Simulation summary

Crystal & Space group & Method & Remark & Formation enthalpy [eV atom⁻¹] \\
\hline
K3NaN4F2 & Cm & r2SCAN+SOC & doubtful: it includes the strain energy of another functional's geometry & -1.22 \\
Ga₂Pd₃ & I4/mmm & LAK & doubtful: it includes the strain energy of another functional's geometry & -0.49 \\
LaSe2 & Immm & DFT-LDA & doubtful: it includes the strain energy of another functional's geometry & -1.66 \\
FeNi₄ & Immm & HSE & - & -0.14 \\
Cu₂GeNi₂ & P3̄m1 & GGA-PBEsol & - & -0.01 \\
Mo6PtGa & Pm-3 & PET-OMat-S (machine-learned potential) & - & -0.15 \\
AsMg₄N₆P & Cm & r2SCAN+D3(BJ) & - & -0.94 \\
CaSe₃Sn₂ & P3̄m1 & r²SCAN & - & -1.01 \\